Simulation summary

crystal & symmetry & system & method & remark & result \\
\hline
TiGeSi2O8 & Pm & - & DFT-r2SCAN & - & hole mass (harmonic mean over directions) 1.519 m_e \\
Bi₄Ca₄O₈IBr₃ & Cm & (010) in-plane biaxial strain of -1% & DFT-PBEsol & - & hole mass (harmonic mean over directions) 1.667 m_e; energy relative to the unstrained cell 1.465 meV/atom; mean in-plane stress, positive in tension -0.998 GPa \\
2H-CuScO₂ & - & - & GLLB-SC & doubtful & hole mass (harmonic mean over directions) 5.060 m_e \\
TiAlAgTe₄ & I4̄ & - & DFT-PBEsol & - & hole mass (harmonic mean over directions) 0.490 m_e \\
BiLaZn₂O₆ & R3̄ & [112̄0]–[11̄00] shear strain: +5.4% & DFT-PBEsol & doubtful & hole mass (harmonic mean over directions) 1.470 m_e \\
FeNb2S6 & Cm & -0.8% uniaxial strain along [010] & MS0 & doubtful & hole mass (harmonic mean over directions) 1.823 m_e \\
Ge₂PbCl₇F & Cm & lattice parameters set to Ge₂SnCl₇F values & r2SCAN+rVV10 & - & hole mass (harmonic mean over directions) 1.471 m_e \\
MoWS₃Te & - & free-standing 2D crystal, in-plane ε_xx = ε_yy = +3.2% & DFT-r2SCAN & - & hole mass (harmonic mean over directions) 1.533 m_e; energy relative to the unstrained cell 28.77 meV/atom; mean in-plane stress, positive in tension 4.511 N/m \\